{"formula": "cubic Mg2Rh6C", "sg": "Fm-3m", "case": "(111) facet, 4.5 Å thick", "xc": "HSE06", "remark": "doubtful: it includes the strain energy of another functional's geometry", "E_surf [J/m^2]": 2.0}
{"formula": "Zr2NbIn", "sg": "P4/mmm", "case": "(110) surface, 5.0 Å film", "xc": "PBEsol", "E_surf [J/m^2]": 1.7}
{"formula": "trigonal Au3Cu5Sn8", "sg": "P-3m1", "case": "neutral H interstitial defect (H_i), 48-atom simulation cell", "xc": "r²SCAN", "maximum change in position of a host atom [Å]": 0.239}
{"formula": "TaPt2", "case": "(001) film, about 8 Å thick ({11-20} on the underlying hexagonal axes), with Al for the outermost Ta", "xc": "PBEsol", "electron work function [eV]": 4.6}
{"formula": "orthorhombic W2MoAl", "sg": "Ama2", "case": "Nb atom occupying a Mo lattice site (Nb_Mo), on 1 of 8 sublattice sites", "xc": "r²SCAN", "cell length a [Å]": 4.993, "cell parameter along the b axis [Å]": 7.017, "length of lattice vector c [Å]": 7.018, "mean distance between the dopant and its 14 nearest neighbours [Å]": 2.900, "volumetric strain based on volume per atom [%]": 0.520}
{"formula": "trigonal Hf6NO", "sg": "P-31c", "case": "S atom occupying a N lattice site (S_N), on 1 of 4 sublattice sites", "xc": "r2SCAN+SOC", "remark": "doubtful: it includes the strain energy of another functional's geometry", "substitution energy [eV]": 1.7}
{"formula": "monoclinic V6Mo", "sg": "C2/m", "case": "(100) facet, 8.9 Å thick", "xc": "PET-MAD-S 1.6 (machine-learned potential)", "E_surf [J/m^2]": 3.1}
{"formula": "AgIn2PSe2", "sg": "I-4m2", "case": "(100) surface, 8.4 Å film", "xc": "MS1", "E_vac − E_CBM [eV]": 4.5}
{"formula": "CoFCl", "case": "neutral Cl vacancy in a sheet, 36-atom cell", "xc": "HSE06", "computed largest eigenvalue gap in the neighborhood of the Fermi level [eV]": 0.844, "computed occupied-unoccupied gap [eV]": 0.414, "total magnetization of the cell [μ_B]": 35, "largest local spin magnetic moment μ_spin [μ_B]": 2.535}
{"formula": "tetragonal BaMnFeAs2", "sg": "I-4m2", "case": "(100) facet, 7.9 Å thick", "xc": "r²SCAN", "largest local spin magnetic moment μ_spin [μ_B]": 3.906}
{"formula": "rhombohedral IrCo2AgAl4", "sg": "R-3m", "case": "(11-20) facet, 6.3 Å thick", "xc": "PBEsol", "E_surf [J/m^2]": 1.7}
{"formula": "KNa2P", "sg": "Fm-3m", "xc": "HSE12s", "computed minimum direct band gap [eV]": 1.679, "hole eff. mass (directional harmonic avg.) [m₀]": 0.390}
{"formula": "tetragonal LaCo2SiP", "sg": "I4mm", "case": "Se atom occupying a P lattice site (Se_P), on 1 of 5 sublattice sites", "xc": "PBEsol", "substitution energy [eV]": 0.7}
{"formula": "monoclinic In5N2As2Sb", "sg": "Cm", "case": "(010) facet, 8.0 Å thick", "xc": "HSE06", "remark": "doubtful: it includes the strain energy of another functional's geometry", "E_surf [J/m^2]": 0.4}
{"formula": "CaCuO2", "sg": "Cmcm", "case": "(001) surface, 5.7 Å film", "xc": "r²SCAN", "D(E) averaged from about 0.2 eV below to about 0.2 eV above EF [states/eV per atom]": 0.827}
{"formula": "Zn2CdTe3", "sg": "Cmc21", "case": "(100) surface, 13.1 Å film", "xc": "SG4", "computed energy gap [eV]": 1.6}
{"formula": "ZrF4", "sg": "P21/c", "case": "(001) surface, 15.3 Å film", "xc": "sX-LDA", "computed energy gap [eV]": 7.2}
{"formula": "orthorhombic CaV3Sb4", "sg": "Fmmm", "case": "W atom occupying a vanadium lattice site (W_V) (site 1 of 2), on 1 of 12 sublattice sites", "xc": "HSE06", "D(E) averaged from about 0.4 eV below to about 0.4 eV above EF [states/eV per atom]": 0.556}
{"formula": "B1 InAs", "case": "Pb atom occupying an In lattice site (Pb_In), on 1 of 16 sublattice sites", "xc": "HSE06", "remark": "doubtful", "substitution energy [eV]": 0.1}
{"formula": "V4O9N", "sg": "P1", "case": "middle pair", "xc": "LDA+U", "remark": "doubtful: it includes the strain energy of another functional's geometry", "energy of the pair relative to the two isolated defects [eV]": -4.387}
{"formula": "GeSi3C", "sg": "R-3m", "case": "neutral Ge-on-Si antisite (site 1 of 3), 40-atom cell", "xc": "GFN1-xTB (tight binding)", "D(E) averaged from about 0.4 eV below to about 0.4 eV above EF [states/eV per atom]": 0.098}
{"formula": "monoclinic Hf3TaS2Te3Se3", "sg": "Pm", "xc": "OFR2", "remark": "doubtful: it includes the strain energy of another functional's geometry", "excess enthalpy over a mechanical mixture of P2/m Hf3TaS2Se6 and P2/m Hf3TaS2Te6 [meV atom⁻¹]": 9.384}
{"formula": "monoclinic ZnWO4", "case": "Co atom occupying a Zn lattice site (Co_Zn), on 1 of 8 sublattice sites", "xc": "r²SCAN", "total magnetization of the cell [μ_B]": 3, "largest local spin magnetic moment μ_spin [μ_B]": 2.624}
{"formula": "orthorhombic AgAlSSe", "sg": "I212121", "case": "Ge atom occupying an Al lattice site (Ge_Al), on 1 of 8 sublattice sites", "xc": "HSE06", "remark": "doubtful: it includes the strain energy of another functional's geometry", "substitution energy [eV]": 3.2}
{"formula": "CdSnP2 chalcopyrite", "case": "Ca atom occupying a Cd lattice site (Ca_Cd), on 1 of 8 sublattice sites", "xc": "r2SCAN+D3(BJ)-ATM", "computed largest eigenvalue gap in the neighborhood of the Fermi level [eV]": 0.915, "computed occupied-unoccupied gap [eV]": 0.915, "lab value": "undoped CdSnP2 (chalcopyrite, I-42d): band gap 1.17 eV (direct, lowest interband transition A)"}
{"formula": "rhombohedral InAl6Sb7", "sg": "R3m", "xc": "LDA", "remark": "doubtful: it includes the strain energy of another functional's geometry", "formation energy per atom [eV per atom]": -0.1}
{"formula": "trigonal InAl3As2Sb2", "sg": "P3m1", "case": "(11-20) facet, 4.2 Å thick", "xc": "r²SCAN", "ionization energy [eV]": 5.6}
{"formula": "CaLa2Zn3", "sg": "P4/mmm", "xc": "r²SCAN", "bulk elastic modulus [GPa]": 43}
{"formula": "trigonal Nb2C", "sg": "P-3m1", "case": "Sr atom occupying a Nb lattice site (Sr_Nb), on 1 of 18 sublattice sites", "xc": "LDA", "remark": "doubtful: it includes the strain energy of another functional's geometry", "substitution energy [eV]": 4.1}
{"formula": "tetragonal Co4NiIn5", "sg": "P4/mmm", "xc": "r²SCAN", "remark": "doubtful", "bulk elastic modulus [GPa]": 129}
{"formula": "rhombohedral Ag8SF6", "sg": "R-3", "case": "O atom occupying a F lattice site (O_F), on 1 of 12 sublattice sites", "xc": "HSE06", "remark": "doubtful: it includes the strain energy of another functional's geometry", "substitution energy [eV]": 3.2}
{"formula": "Au6In2BiSb3", "sg": "Pm", "xc": "HSE06", "remark": "doubtful: it includes the strain energy of another functional's geometry", "formation energy per atom [eV per atom]": -0.1}